First-principles data

4H-SiC, germanium at the silicon position, polytype 4H, site Si_h, charge state 0, N_def = 1E20 cm^-3 by PBEsol (partly with r2SCAN force constants) + T-matrix and Boltzmann transport (remark: the same calculation in r2SCAN missed its lab check) -> ⟨τph-def⁻¹⟩ at 2 THz 0.26 ns⁻¹, ⟨τph-def⁻¹⟩ at 3 THz 1.8 ns⁻¹, ⟨τph-def⁻¹⟩ at 4 THz 9.4 ns⁻¹, ⟨τph-def⁻¹⟩ at 6 THz 220 ns⁻¹, ⟨τph-def⁻¹⟩ at 8 THz 84 ns⁻¹, ⟨τph-def⁻¹⟩ at 12 THz 52 ns⁻¹